Calculated properties

When Fe3NiRh4 (Pmmm) is calculated with r2SCAN, the plasma energy ħω_p is 5.03 eV, the rms band velocity at the Fermi level is 4.44 ×10⁵ m/s, the figure of merit ρ_0λ is 12.9 ×10⁻¹⁶ Ω m², the minimum unscreened plasma frequency is 4.74 eV, the ω_p,max is 5.23 eV and the resistivity scaling figure of merit ρλ for the best axis is 11.5 ×10⁻¹⁶ Ω m². When YFeNi4 (Cmmm, No. 65) is calculated with r2SCAN, the mean net atomic charge of Y from Bader analysis is 1.72 e, the mean net atomic charge of Fe from Bader analysis is 0.16 e and the mean net atomic charge of Ni from Bader analysis is -0.47 e. When Sr6Rh2Ag (P-31m, No. 162) is calculated with r2SCAN, the strontium 4d density of states at the Fermi energy per eV per strontium atom is 0.55, the rhodium 4d density of states at the Fermi energy per eV per rhodium atom is 0.16 and the silver 4d density of states at the Fermi energy per eV per silver atom is 0.013. When Na2BaCuV2O8 (C2/c) is calculated with r2SCAN, the C44 is 29.2 GPa, the C55 is 34.8 GPa, the C66 is 35.5 GPa, the C15 is -1.1 GPa, the C25 is 9.9 GPa and the C35 is 8.9 GPa. We ran r2SCAN+U on Ba4NpZr3O12 (Im-3m) and found that its formation energy relative to the convex hull is 22 meV atom⁻¹ and its volumetric mass density is 6.70 g/cm^3. When Pu2Rh3As (R-3m, No. 166) is calculated with r2SCAN, the electronic density of states at the Fermi level N(E_F) is 0.86 per eV per atom. When CaZrTi2O7 (P-1, No. 2) is calculated with r2SCAN shifted to the HSE06 gap, the real part of the refractive index at 589 nm with the electric field 22° off the a axis is 2.19, the principal refractive index at 589 nm (52° from b) is 2.21 and the n(589 nm) at 15° from c is 2.28. We ran r2SCAN on MgPd2Ga2 (P4/mbm) and found that its magnitude of the Pd quadrupole coupling constant is 84.0 MHz, its highest nuclear quadrupole resonance frequency of palladium is 25.2 MHz, its main component V_zz of the EFG tensor at Ga is -3.86 ×10²¹ V/m², its EFG asymmetry (Ga) is 0.04, its magnitude of the Ga quadrupole coupling constant is 16.0 MHz and its highest nuclear quadrupole resonance frequency of gallium is 7.99 MHz.